copper aluminum ditelluride in R3m, +4.5% strain applied along the [1-100] axis
functional: r2SCAN meta-GGA
cell volume per atom: 28.0 Å³ per atom